- Cs3BrI2 [Cmmm, No. 65]: PBE+D3(BJ) effective mass of electrons 0.29 m_0
- Se [P3_121, No. 152], substitutional Sb, site fraction 1/27: PET-OMat-S+D3(BJ) (machine-learned potential) substitution energy E_sub 0.1 eV
- Cu4ScY3 [Im-3m, No. 229]: PBE lattice constant a 6.861 Å
- Mo2S3Se [Pm, No. 6], free-standing 2D crystal, 2 layers thick: HSE06@PBE (remark: doubtful) EA 3.6 eV